DFT results

We ran PBEsol on LaHfP2 [R-3m] and found that its electronic density of states near the Fermi level (within about 0.2 eV) is 0.367 states/eV per atom, its average Fermi velocity is 6.485 10⁵ m/s, its G_VRH is 65.27 GPa, its E_Hill is 163.8 GPa, its elastic constant C11 is 187.3 GPa and its elastic constant C12 is 53.55 GPa.
We ran LAK on Pt5Sr [No. 191] ((10-10)-plane biaxial strain: +1.2%) and found that its electronic density of states near the Fermi level (within about 0.2 eV) is 0.576 states/eV per atom.
When Nb3Mo3CuAl [Pmm2] is calculated with LDA, the electronic density of states near the Fermi level (within about 0.2 eV) is 1.112 states/eV per atom.
When Na2AgAuTe2 [P-6m2] is calculated with v2-sregTM, the electronic density of states near the Fermi level (within about 0.2 eV) is 0.027 states/eV per atom.